{"compound": "MnRb2F5", "space_group": "P4/mmm", "system": "H_i^{×}, supercell size: 32 atoms", "method": "DFT (r2SCAN)", "calculated gap between filled and empty levels [eV]": 0.000}
{"compound": "ordered Cd0.625Hg0.375Se0.5Te0.5", "space_group": "Pm", "system": "Zn_Hg (site 1 of 3), sublattice concentration 1/6", "method": "DFT-PBEsol", "calculated gap between filled and empty levels [eV]": 0.000}
{"compound": "ordered Hg0.25Zn0.75Te", "space_group": "R3m", "system": "Bi_Te (site 4 of 4), sublattice concentration 1/16", "method": "hybrid DFT (HSE06)", "calculated gap between filled and empty levels [eV]": 0.000}
{"compound": "Ga2NP", "space_group": "R3m", "method": "DFT (r2SCAN)", "calculated gap between filled and empty levels [eV]": 0.000}